According to r2SCAN+D3(BJ), a 2D sheet of titanium(IV) sulfide (C2/m, no. 12) (number of layers: 2) has an electron affinity of 5.86 eV.

According to DFT-LDA, a 2D sheet of Sb2AsS2 (C2/m, no. 12) (number of layers: 2) has an electron affinity of 3.88 eV.